DFT results

Mg2Cd2HgS5 (010) surface (Cm), 6.1 Å slab by HSE06 => mean distance to the nearest neighbour 2.432 Å, distance between the film's outermost nuclei 4.494 Å, shortest distance between two atoms 2.366 Å
Mg6Sn5Bi (Immm), (001) surface, 7.2 Å film by r2SCAN => mean distance to the nearest neighbour 3.134 Å, distance between the film's outermost nuclei 4.881 Å, shortest distance between two atoms 3.102 Å
Sc2TaNbGe2 (P-4m2), (001) surface, 7.4 Å film by r2SCAN => mean distance to the nearest neighbour 2.796 Å, distance between the film's outermost nuclei 4.954 Å, shortest distance between two atoms 2.774 Å
FeIr2Pd (11-20) surface (R3m), 8.1 Å slab by PBEsol => mean distance to the nearest neighbour 2.536 Å, distance between the film's outermost nuclei 6.874 Å, shortest distance between two atoms 2.427 Å
SrSn2Ge2, (11-20) film, about 10 Å thick (on the ordered crystal's own axes), with Pb for the outermost Sn by PBEsol => mean distance to the nearest neighbour 2.845 Å, height between the outermost atoms 7.350 Å, distance from a replaced site to the nearest atom of the rest of the film 2.850 Å
PdNi2Zn3 (110) surface (P4/mmm), 7.8 Å slab by r2SCAN => mean distance to the nearest neighbour 2.466 Å, distance between the film's outermost nuclei 6.050 Å, shortest distance between two atoms 2.385 Å
Ta2MoPd (110) surface (P4/mmm), 11.4 Å slab by r2SCAN => mean distance to the nearest neighbour 2.680 Å, distance between the film's outermost nuclei 9.055 Å, shortest distance between two atoms 2.632 Å
VHf2TaC4 (11-20) surface (R-3m), 6.3 Å slab by r2SCAN => mean distance to the nearest neighbour 2.046 Å, distance between the film's outermost nuclei 4.764 Å, shortest distance between two atoms 1.906 Å
Sr2HfS4 (100) surface (Pbam), 10.9 Å slab by HSE06 => mean distance to the nearest neighbour 2.633 Å, distance between the film's outermost nuclei 10.45 Å, shortest distance between two atoms 2.393 Å
HfPdCuGa (110) surface (F-43m), 6.6 Å slab by r2SCAN => mean distance to the nearest neighbour 2.647 Å, distance between the film's outermost nuclei 4.580 Å, shortest distance between two atoms 2.620 Å
Zr2Sn (100) surface (I4/mmm), 9.3 Å slab by r2SCAN => mean distance to the nearest neighbour 3.065 Å, distance between the film's outermost nuclei 7.766 Å, shortest distance between two atoms 3.030 Å
SrMgAg2Zn2 (11-20) surface (P-3m1), 4.5 Å slab by r2SCAN => mean distance to the nearest neighbour 2.790 Å, distance between the film's outermost nuclei 2.355 Å, shortest distance between two atoms 2.631 Å
Ba9In4 (101) surface (I4/m), 10.8 Å slab by r2SCAN => mean distance to the nearest neighbour 3.544 Å, distance between the film's outermost nuclei 9.444 Å, shortest distance between two atoms 3.443 Å
CrMn2Si (110) surface (P4/mmm), 7.9 Å slab by PBEsol (remark: doubtful) => mean distance to the nearest neighbour 2.367 Å, distance between the film's outermost nuclei 6.361 Å, shortest distance between two atoms 2.337 Å
Y3CoTe (010) surface (P2_1/m), 5.8 Å slab by PBEsol => mean distance to the nearest neighbour 2.608 Å, distance between the film's outermost nuclei 4.641 Å, shortest distance between two atoms 2.270 Å
NiYb, (010) thin film, ca. 10 Å thick, outermost nickel exchanged for platinum by PBEsol => mean distance to the nearest neighbour 2.627 Å, height between the outermost atoms 8.063 Å, distance from a replaced site to the nearest atom of the rest of the film 2.467 Å